{"compound": "the reaction CH2C(C)CHC* → CH2CCHC* + C* on Ru(0001) precovered with 9.8 O per nm²", "system": "1.02 nm² cell", "method": "harmonic transition-state theory on RPBE//rev-vdW-DF2", "remark": "the layer rearranges into a higher form than its reference, and a lower one may exist; the barrier may be too high, as the path starts above the reactants' lowest state", "log10 of the forward rate constant in s⁻¹ at 200 °C": -8.6, "log10 of the forward rate constant in s⁻¹ at 300 °C": -4.8, "log10 of the forward rate constant in s⁻¹ at 400 °C": -2.1, "log₁₀(k_−1/s⁻¹), reverse step, per site with θ = 1 for each reacting adsorbate, T = 300 °C": 4.7}
{"compound": "P21/c monoclinic phase of Hf0.25Zr0.75O2 with Ca dopants at 3.12% of cation sites and charge-neutralizing O vacancies at 1.56% of sites", "system": "cell and ions relaxed to zero stress, single Zr24Hf7CaO63 SQS cell", "method": "DFT (r2SCAN)", "ε_r^S (static, mean)": 19.3, "minimum principal static dielectric constant (clamped, constant strain)": 16.1, "middle eigenvalue of the static dielectric tensor at fixed strain": 20.3, "largest principal low-frequency dielectric constant, clamped (fixed strain)": 21.7}
{"compound": "reaction WSF3(g) + e⁻ → WF3⁺(g) + S⁻(g) + e⁻", "method": "B2GP-PLYP-D3(BJ)//ωB97X-D3(BJ)", "remark": "not checked against measurements; a ground state's spin is unsure", "thermodynamic energy threshold E_thr at 0 K [eV]": 11.55}
{"compound": "dissociative electron attachment to gas-phase GaCl2(OSiH3) producing GaCl2⁻ and SiH3O", "method": "PBE0-D3(BJ)//ωB97X-D3(BJ)", "remark": "not checked against measurements", "thermodynamic energy threshold E_thr at 0 K [eV]": 1.21}